Calculated properties

compound, theory, remark, thermochemical threshold energy at 0 K [eV]
the gas-phase ion-pair formation e⁻ + SnH(OH)3 → SnH(OH)2⁺ + OH⁻ + e⁻, B2GP-PLYP-D3(BJ)//ωB97X-D3(BJ), not checked against measurements, 9.78
gas-phase dissociative ionization e⁻ + HfCpH → HfCp⁺ + H + 2 e⁻, PBE0-D3(BJ)//ωB97X-D3(BJ), not checked against measurements; a ground state's spin is unsure; a structure keeps a stray imaginary mode, 8.91